r2SCAN meta-GGA run on SnSiO4 in Cmmm, orthorhombic, (010) slab, 9.8 Å thick film finished: EA = 5.23 eV
DFT (PBEsol) run on wurtzite AlAs in P63mc, (11-20) surface, 16.0 Å film finished: avg. NN distance rNN = 2.443 angstrom, geometric slab thickness excluding atomic radii = 14.46 angstrom, minimum atomic pair distance r_min = 2.406 angstrom
PBE+D3(BJ) run on MoSSe in P-3m1, trigonal, 2D slab, 2-layer-thick film finished: ionization energy = 5.77 eV
DFT (PBEsol) run on In4NSb3 in P-4m2, tetragonal, Cd-for-In substitution (next to 2 N), with 6.25% cadmium finished: density of states within about 0.4 eV of the Fermi energy = 0.234 states/eV per atom
PBE+D3 run on MgZn3S3Se in Cm, (010) surface, 9.7 Å film finished: calculated VBM–CBM gap = 2.90 eV
r²SCAN+rVV10 run on GeSn2S3Se3 in Cm, sheet, 1 layer finished: avg. NN distance rNN = 2.542 angstrom, vertical height h between the lowest and highest atoms = 3.095 angstrom, cell parameter a = 3.664 angstrom, length of lattice vector b = 19.03 angstrom
PBE0@PBE run on AlHfN2F in P-6m2, hexagonal, (11-20) slab, 10.0 Å thick film finished: ionization energy = 5.40 eV
r²SCAN+D3(BJ) run on niobium molybdenum sulfide NbMoS4 in Cm, monoclinic, Te-for-S substitution (site 3 of 4), 1 out of 24 finished: cell parameter a = 12.31 angstrom, length of lattice vector b = 3.276 angstrom, cell length c = 5.679 angstrom, average bond length at the dopant site (3 nearest neighbors) = 2.731 angstrom, relative change in mean atomic volume = 2.053 %
DFT (PBEsol) run on hafnium zirconium titanium nitride HfZrTiN3 in Imm2, orthorhombic finished: density of states within about 0.4 eV of the Fermi energy = 0.376 states/eV per atom
PBE+U run on hafnium titanate (HfTiO4) in P2_1, monoclinic, (100) slab, 9.9 Å thick film finished: EA = 4.54 eV
DFT (PBEsol) run on SnGe in R-3m, (0001) surface, 21.5 Å film, hydrogen-capped (remark: doubtful) finished: density of states within about 0.2 eV of the Fermi energy = 0.036 states/eV per atom
DFT (PBE) run on MnFe2Ge in R-3m (remark: doubtful) finished: density of states within about 0.4 eV of the Fermi energy = 0.780 states/eV per atom, maximum local spin moment = 2.543 μ_B
PBE+D3(BJ) run on niobium molybdenum selenide NbMoSe4 in Pmma, orthorhombic, 2D slab, 3-layer-thick film finished: avg. NN distance rNN = 2.548 angstrom, vertical height h between the lowest and highest atoms = 16.04 angstrom, average layer spacing d_avg = 6.300 angstrom
DFT (PBEsol) run on indium gallium arsenide In4Ga3As7 in Cm, monoclinic finished: cell parameter a = 7.237 angstrom, length of lattice vector b = 4.178 angstrom, cell length c = 24.04 angstrom
DFT (PBE) run on sodium chromium sulfide NaCr2S4 in P2/m, monoclinic, (110) slab, 9.0 Å thick film finished: avg. NN distance rNN = 2.378 angstrom, geometric slab thickness excluding atomic radii = 8.008 angstrom, minimum atomic pair distance r_min = 2.236 angstrom
optB88-vdW run on α-Pb3SO6 finished: calculated VBM–CBM gap = 2.83 eV
DFT (PBEsol) run on MnP-type palladium monogermanide, (010) slab, 3.6 Å thick film finished: vacuum work function = 4.80 eV
DFT (PBE) run on rutile VO2 in P42/mnm, (001) surface, 5.7 Å film finished: magnetic moment per atom = 0.33 μB/atom
DFT (PBEsol) run on Si2CGe in R3m, rhombohedral, neutral Ge-on-C antisite (site 1 of 2), cell size N_atoms = 32 finished: density of states within about 0.4 eV of the Fermi energy = 0.205 states/eV per atom
DFT (PBEsol) run on cobalt germanide Co3Ge2 in P-6m2, hexagonal, (11-20) slab, 7.7 Å thick film finished: avg. NN distance rNN = 2.331 angstrom, geometric slab thickness excluding atomic radii = 6.103 angstrom, minimum atomic pair distance r_min = 2.221 angstrom
DFT (PBEsol) run on Ni2AuInBi in P3m1, neutral Ni vacancy (next to 3 Au, 2 Bi, 3 In and 3 Ni), 30-atom cell finished: density of states within about 0.4 eV of the Fermi energy = 0.457 states/eV per atom
r2SCAN meta-GGA run on Ge2N2O in Cmc2_1, orthorhombic, (110) slab, 14.8 Å thick film finished: calculated VBM–CBM gap = 2.59 eV
DFT (PBEsol) run on Fe-Co-Ni compound Fe2Co4Ni in C2/m, monoclinic, (100) slab, 5.0 Å thick film finished: magnetic moment per atom = 1.85 μB/atom
MS2 run on SiGe in R-3m, rhombohedral, (11-20) slab, 7.9 Å slab, dangling bonds saturated with H finished: calculated Eg (direct) = 1.578 eV
DFT (PBE) run on CuAl2-type Zr2Ni, (101) slab, 4.1 Å thick film finished: vacuum work function = 3.55 eV
HSE06 hybrid DFT run on Mg2GeHfO6 in R3, rhombohedral, Ga-for-Hf substitution, 1 out of 4 finished: calculated largest eigenvalue gap in the neighborhood of the Fermi level = 5.309 eV, calculated HOMO-LUMO gap = 0.211 eV, total spin magnetic moment of the cell = 1 μ_B, maximum local spin moment = 0.141 μ_B
HSE06 hybrid DFT run on Sn4S3O, 2D slab finished: EA = 3.07 eV
r2SCAN meta-GGA run on barium zirconium tin oxide Ba3ZrSnO7 in I4mm, tetragonal, neutral missing O atom (next to 1 Sn), relative to the pure elements, supercell of 24 atoms (remark: doubtful: it includes the strain energy of another functional's geometry) finished: energy of formation = 4.93 eV
DFT (PBEsol) run on Hf4AgZnAl2Ga4 in P-1, triclinic finished: crystallographic density Dx = 10.11 g/cc, avg. NN distance rNN = 2.728 angstrom, cell parameter a = 5.164 angstrom, length of lattice vector b = 5.195 angstrom, cell length c = 9.063 angstrom, average distance from Al to its 6 nearest neighbors = 2.605 angstrom
DFT (PBEsol) run on Ta6CN2 in P312, trigonal finished: crystallographic density Dx = 15.70 g/cc, avg. NN distance rNN = 2.150 angstrom, cell parameter a = 5.294 angstrom, cell length c = 4.904 angstrom, average distance from N to its 6 nearest neighbors = 2.150 angstrom, average distance from C to its 6 nearest neighbors = 2.157 angstrom
PBE+D3(BJ) run on gallium(II) sulfide (GaS) in R-3m, rhombohedral, 2D slab, 3-layer-thick film finished: cleavage energy = 0.29 J/m²
PBE+D3(BJ) run on PbTiCl3I3 in P3, trigonal finished: cell parameter a = 7.164 angstrom, cell length c = 6.110 angstrom, crystallographic density Dx = 4.538 g/cc, avg. NN distance rNN = 2.592 angstrom, average layer spacing d_avg = 6.110 angstrom